Computed values

At the detailed balance with unit sticking on r2SCAN+rVV10//rev-vdW-DF2 level, Rh(CH2CHCHCH2)Cp adsorbed on Rh(100) (remark: the same calculation in rev-vdW-DF2 missed its lab check on binding energies; an adsorbate's ring lies on the surface, and has nearly left its metal) shows a log10(k_d/s⁻¹) for desorption at 200 °C of -32.2, a log10(k_d/s⁻¹) for desorption at 300 °C of -23.4 and a log10(k_d/s⁻¹) for desorption at 400 °C of -17.3.
According to detailed balance with unit sticking on RPBE//rev-vdW-DF2, AlH2F/NiAl(100) (Al-terminated) (remark: the same calculation in rev-vdW-DF2 missed its lab check on binding energies) has a log10(k_d/s⁻¹) for desorption at 200 °C of -5.7, a log10(k_d/s⁻¹) for desorption at 300 °C of -1.8 and a log10(k_d/s⁻¹) for desorption at 400 °C of 0.9.
At the detailed balance with unit sticking on r2SCAN+rVV10//rev-vdW-DF2 level, O2/Ni2Al3(10-11) (Al-terminated) (remark: the same calculation in rev-vdW-DF2 missed its lab check on binding energies; some starts fell apart, so it may be short-lived) shows a log10(k_d/s⁻¹) for desorption at 200 °C of -24.3, a log10(k_d/s⁻¹) for desorption at 300 °C of -17.2 and a log10(k_d/s⁻¹) for desorption at 400 °C of -12.3.